DFT-r2SCAN predicts that PdSr2Ba(001) (Cmcm, no. 63) (t_film = 20.7 Å) has a mean distance to the nearest neighbour of 3.192 Å, a distance between the film's outermost nuclei of 19.56 Å and a shortest distance between two atoms of 3.137 Å.
DFT-r2SCAN gives the (001) surface of Mo3IrPt2 (P2/m) (13.3 Å film) a mean distance to the nearest neighbour of 2.668 Å, a distance between the film's outermost nuclei of 11.13 Å and a shortest distance between two atoms of 2.642 Å.
DFT-r2SCAN gives VTi2Ge2(100) (P4/mbm, no. 127) (t_film = 13.1 Å) a mean distance to the nearest neighbour of 2.553 Å, a distance between the film's outermost nuclei of 12.04 Å and a shortest distance between two atoms of 2.506 Å.
DFT-PBEsol gives a film, in (110) orientation, of MgCa2Ba (approximately 12 Å thick, indexed in the ordered unit cell, with Li on the outermost Ca sites) a mean distance to the nearest neighbour of 3.288 Å, a height between the outermost atoms of 9.154 Å and a distance from a replaced site to the nearest atom of the rest of the film of 2.924 Å.
DFT-HSE06 gives K2CsBr3(010) (Immm, no. 71) (t_film = 6.9 Å) a mean distance to the nearest neighbour of 3.355 Å, a distance between the film's outermost nuclei of 4.037 Å and a shortest distance between two atoms of 3.295 Å.
DFT-PBEsol predicts that the (010) surface of BaSi (Pnma) (8.1 Å film) has a mean distance to the nearest neighbour of 2.844 Å, a distance between the film's outermost nuclei of 6.753 Å and a shortest distance between two atoms of 2.347 Å.
DFT-HSE06 predicts that TlKI2(11-20) (R-3m, no. 166) (t_film = 7.4 Å) has a mean distance to the nearest neighbour of 3.484 Å, a distance between the film's outermost nuclei of 4.911 Å and a shortest distance between two atoms of 3.393 Å.
DFT-r2SCAN gives the (100) surface of CaNbIr2Al (I-4m2) (4.1 Å film) a mean distance to the nearest neighbour of 2.529 Å, a distance between the film's outermost nuclei of 2.165 Å and a shortest distance between two atoms of 2.417 Å.
DFT-PBEsol gives a film, in (110) orientation, of MoNb8 (thickness ~14 Å, Ta replacing the outermost Nb atoms) a mean distance to the nearest neighbour of 2.762 Å, a height between the outermost atoms of 11.38 Å and a distance from a replaced site to the nearest atom of the rest of the film of 2.699 Å.
DFT-PBEsol gives Pt6IrFe(100) (I4/mmm, no. 139) (t_film = 5.8 Å) a mean distance to the nearest neighbour of 2.654 Å, a distance between the film's outermost nuclei of 3.804 Å and a shortest distance between two atoms of 2.607 Å.
DFT-r2SCAN predicts that the (001) surface of W4AlSe8 (F-43m) (10.1 Å film) has a mean distance to the nearest neighbour of 2.435 Å, a distance between the film's outermost nuclei of 8.102 Å and a shortest distance between two atoms of 2.403 Å.
DFT-r2SCAN predicts that NbTi2Si6(001) (C222, no. 21) (t_film = 6.6 Å) has a mean distance to the nearest neighbour of 2.593 Å, a distance between the film's outermost nuclei of 4.427 Å and a shortest distance between two atoms of 2.591 Å.